DFT results

(110) MoNbTaW surface (space group F-43m), 6.8 Å thick by DFT-PBEsol -> workfunction 4.76 eV
cobalt distannide (space group I4/mcm), titanium dopant on a cobalt site, 1/8 substitution by DFT-HSE06 -> substitution energy E_sub -0.71 eV
(110) PtRh2Ru surface (space group P4mm), 5.7 Å thick by DFT-r2SCAN -> avg. NN distance r_NN 2.627 Å, slab thickness between the outermost nuclei 3.773 Å, shortest interatomic distance 2.590 Å
(100) Mn4P2U surface (space group P42/mnm), 10.4 Å thick by DFT-PBEsol (remark: doubtful: the cells may be in different spin or electronic states, so their differences needn't come from the stated change) -> avg. NN distance r_NN 2.325 Å, slab thickness between the outermost nuclei 9.781 Å, shortest interatomic distance 2.231 Å
Y3GeTe2 (space group C2/m), Lu substituting for Y (site 2 of 2), 1 in 18 by DFT-PBEsol -> substitution energy E_sub 0.40 eV
NiRhF6 (space group R-3) by DFT-r2SCAN -> maximum local spin moment 1.806 Bohr magnetons
Co3Ni (space group Pm-3m) by DFT-PBEsol -> magnetization M 1.39 μB/atom
β-yttrium disilicate, molybdenum dopant on a silicon site, 1/6 substitution by PBEsol+DMFT -> largest persistent d-electron local moment in the paramagnet 1.776 Bohr magnetons, maximum instantaneous local moment of a d shell 2.142 Bohr magnetons